First-principles data

| formula | space group | system | functional | remark | result |
|---|---|---|---|---|---|
| Zr₂PtNiGe₄ | #6 | Ga on the Ge site (next to 2 Ni and 1 Pt), 1 in 16 | optB86b-vdW | - | electronic DOS in a window of about ±0.4 eV centered on the Fermi energy 0.434 states/eV per atom |
| SnGe₂Si₉ | #146 | N on the Ge site (site 2 of 2), 1 in 8 | MS1 | - | cell spin magnetic moment 1 μB; maximum spin magnetic moment on a single atom 0.292 μB |
| ordered Cd₀.₅Hg₀.₅S₀.₅Se₀.₅ | #8 | neutral Cd on the Hg site (next to 3 S and 1 Se), 32-atom cell, from the pure elements | hybrid DFT (HSE06) | - | energy of formation -1.0 eV |
| Ta₄Nb₅ | #139 | - | DFT-PBEsol | - | electronic DOS in a window of about ±0.2 eV centered on the Fermi energy 1.388 states/eV per atom |
| Y₃Ru₂Ge₄ | #12 | (0 1 0) surface, 4.3 Å film | hybrid DFT (HSE06) | - | calculated E_g 0.0 eV |
| ZrAuZn₂ | #225 | (1 1 0) surface, 6.7 Å film | DFT-PBEsol | - | work function 4.3 eV |
| Zr₆CoAs₂ | #157 | neutral native Co interstitial, 27-atom cell, from the pure elements | SevenNet-l3i5 (machine-learned potential) | doubtful | energy of formation 1.0 eV |
| Ir₂PdSi₂ | #127 | - | DFT-PBEsol | without LO-TO splitting | highest optical phonon frequency at Γ 496 1/cm |